Computed values

Task: estimate the DFT (r2SCAN) result for a neutral N interstitial in Co2Pt5Ni5 (C2/m) (36-atom cell).
Answer: near-Fermi-level density of states (DOS, window half-width ≈ 0.4 eV) 0.955 states/eV per atom, spin polarisation in the vicinity of the Fermi level -56.39 % and maximum local spin moment 2.171 μB

Q: What does B3LYP give for a neutral Cd-on-Hg antisite defect in HgCdGeSe<sub>4</sub> (I-4, no. 82) (35-atom host supercell)?
A: The calculated maximum bandgap in the neighbourhood of the Fermi energy is 1.918 eV and the calculated gap between the highest occupied and lowest unoccupied levels is 1.918 eV.

Task: estimate the DFT-PBEsol result for a neutral Ag-site vacancy (next to 5 Ag, 2 Al and 5 Cu) in AlCu<sub>6</sub>Ag<sub>5</sub> (Cm, no. 8) (36-atom host supercell).
Answer: near-Fermi-level density of states (DOS, window half-width ≈ 0.4 eV) 0.290 states/eV per atom

Q: What does r2SCAN+SOC give for the (110) surface of Nb3Ru4Al (P4/mmm) (4.3 Å film) (remark: doubtful: it includes the strain energy of another functional's geometry)?
A: The surface energy per unit area is 2.22 J m⁻².

Q: What does DFT (LDA) give for a neutral Au-on-Cu antisite defect in Cu<sub>2</sub>AuY<sub>3</sub>Mg<sub>3</sub> (P31m, no. 157) (27-atom host supercell)?
A: The near-Fermi-level density of states (DOS, window half-width ≈ 0.4 eV) is 0.849 states/eV per atom.

Q: What does GAM give for Zn<sub>3</sub>Au<sub>2</sub>(0001) (P-3m1, no. 164) (10.6 Å slab) (remark: doubtful)?
A: The WF is 4.15 eV.

Q: What does DFT (r2SCAN) give for Ag substituting for Cu in Sc4PtCu2Al (R-3m) (1 in 8)?
A: The unit-cell parameter a is 4.657 Å, the c is 22.98 Å, the ⟨d⟩ from the doped site to its 14 NNs is 3.084 Å and the volumetric strain based on volume per atom is 0.988 %.

Q: What does hybrid DFT (HSE06) give for substitutional Ga on the Sn site in BiSnLa<sub>6</sub> (P4/mmm, no. 123) (on 1 of 4 sublattice sites)?
A: The substitution energy is 1.05 eV.

Task: estimate the hybrid DFT (HSE06) result for substitutional S on the Se site (next to 3 Sb) in Sn<sub>2</sub>Sb<sub>2</sub>Se<sub>5</sub> (P-3m1, no. 164) (20% S doping).
Answer: calculated maximum bandgap in the neighbourhood of the Fermi energy 0.502 eV and calculated gap between the highest occupied and lowest unoccupied levels 0.502 eV

Q: What does HSEsol give for B substituting for N (site 1 of 5) in Hf3TiN4 (C2/m) (1 in 24)?
A: The near-Fermi-level density of states (DOS, window half-width ≈ 0.4 eV) is 0.281 states/eV per atom.

Task: estimate the DFT (LDA) result for Zr substituting for Y (14-fold site) in Y6RuIn2 (P31m) (1 in 18) (remark: doubtful: it includes the strain energy of another functional's geometry).
Answer: substitution energy 0.10 eV

Task: estimate the DFT (LDA) result for a neutral Hg vacancy (site 3 of 3) in Cd2Hg3STe4 (Cm) (30-atom cell).
Answer: calculated gap between the highest occupied and lowest unoccupied levels 0.000 eV

Task: estimate the DFT (LDA) result for ZnBaSe<sub>2</sub>(1 0 1) (P4<sub>2</sub>/m, no. 84) (12.8 Å slab).
Answer: conduction band minimum below the vacuum level 3.11 eV

Q: What does MS-B86bl give for SnAgMg (F-43m, no. 216)?
A: The near-Fermi-level density of states (DOS, window half-width ≈ 0.2 eV) is 0.351 states/eV per atom and the average band velocity magnitude at E<sub>F</sub> is 10.08 10⁵ m/s.

Task: estimate the DFT-PBEsol result for Pb<sub>6</sub>S<sub>2</sub>SeTe<sub>3</sub>(0 1 0) (C2/m, no. 12) (19.7 Å slab).
Answer: surface energy per unit area 0.42 J m⁻²

Task: estimate the hybrid DFT (HSE06) result for Y<sub>2</sub>LaMg<sub>2</sub>(0 0 1) (Cmcm, no. 63) (8.2 Å slab).
Answer: near-Fermi-level density of states (DOS, window half-width ≈ 0.2 eV) 1.016 states/eV per atom

Q: What does DFT (r2SCAN) give for Co<sub>2</sub>MgO<sub>3</sub> (Immm, no. 71) (remark: not the ground state)?
A: The net magnetic moment μ is 1.00 Bohr magnetons per atom.

Q: What does DFT-PBEsol give for the (110) surface of AgCu2Zn3 (P4/mmm) (8.0 Å film)?
A: The WF is 4.63 eV.

Q: What does DFT (r2SCAN) give for substitutional Ca on the Ba site in Nb<sub>4</sub>Ba<sub>3</sub>O<sub>12</sub> (Im-3m, no. 229) (on 1 of 6 sublattice sites)?
A: The unit-cell parameter a is 8.075 Å, the ⟨d⟩ from the doped site to its 12 NNs is 2.790 Å and the volumetric strain based on volume per atom is -1.050 %.

Task: estimate the DFT (r2SCAN) result for substitutional Sn on the Si site (site 3 of 3) in ordered PdGe<sub>0.25</sub>Si<sub>0.75</sub> (Pm, no. 6) (on 1 of 12 sublattice sites).
Answer: near-Fermi-level density of states (DOS, window half-width ≈ 0.4 eV) 0.264 states/eV per atom

Q: What does DFT (r2SCAN) give for AlRhRuTi (F-43m, no. 216)?
A: The formation energy from the elements is -1.06 eV atom⁻¹.

Q: What does r2SCAN+rVV10 give for a neutral Li-on-Os antisite defect in OsLiCl<sub>6</sub> (C2/m, no. 12) (32-atom host supercell)?
A: The calculated maximum bandgap in the neighbourhood of the Fermi energy is 0.768 eV and the calculated gap between the highest occupied and lowest unoccupied levels is 0.768 eV.

Task: estimate the DFT-PBEsol result for B19 VPt (Pmma).
Answer: near-Fermi-level density of states (DOS, window half-width ≈ 0.2 eV) 0.961 states/eV per atom and average band velocity magnitude at E<sub>F</sub> 3.206 10⁵ m/s

Task: estimate the DFT (r2SCAN) result for Mo<sub>2</sub>WNb<sub>3</sub>(1 0 0) (Cmmm, no. 65) (6.8 Å slab) (remark: doubtful: the cells may differ in a second way, such as a distortion that only some of them made, so their differences needn't come from the stated change).
Answer: WF 4.66 eV

Q: What does DFT-PBEsol give for substitutional Si on the Ge site in CuAuSrGe<sub>2</sub> (I-4m2, no. 119) (on 1 of 10 sublattice sites)?
A: The near-Fermi-level density of states (DOS, window half-width ≈ 0.4 eV) is 0.325 states/eV per atom.

Q: What does EV93 give for RhCsSe<sub>2</sub> (R3m, no. 160)?
A: The calculated maximum bandgap in the neighbourhood of the Fermi energy is 1.087 eV and the calculated gap between the highest occupied and lowest unoccupied levels is 1.087 eV.

Q: What does rVV10 give for substitutional Br on the Cl site (site 2 of 2) in HgTi<sub>2</sub>Cl<sub>4</sub> (P-1, no. 2) (on 1 of 16 sublattice sites)?
A: The substitution energy is 0.52 eV.

Task: estimate the DFT (r2SCAN) result for AgFe<sub>5</sub>Ge<sub>2</sub> (Pn-3m, no. 224) (dopants on mutually distant sites).
Answer: near-Fermi-level density of states (DOS, window half-width ≈ 0.4 eV) 0.652 states/eV per atom, spin polarisation in the vicinity of the Fermi level -47.51 %, total spin magnetic moment of the cell 26.04 μB and maximum local spin moment 2.860 μB

Task: estimate the hybrid DFT (HSE06) result for substitutional Ga on the In site in In<sub>2</sub>PtMg<sub>6</sub> (P31m, no. 157) (on 1 of 12 sublattice sites).
Answer: near-Fermi-level density of states (DOS, window half-width ≈ 0.4 eV) 0.313 states/eV per atom

Q: What does TM give for In<sub>3</sub>Sn<sub>2</sub>Mg<sub>19</sub> (P1, no. 1) (near configuration)?
A: The near-Fermi-level density of states (DOS, window half-width ≈ 0.4 eV) is 0.430 states/eV per atom.

Task: estimate the r2SCAN+SOC result for Fr2RbNbTe4 (I-42m) (remark: doubtful: it includes the strain energy of another functional's geometry).
Answer: formation energy from the elements -0.97 eV atom⁻¹

Task: estimate the DFT (r2SCAN) result for SnPb<sub>2</sub>STe<sub>2</sub> (P3m1, no. 156).
Answer: average volume per atom 31.4 Å^3/atom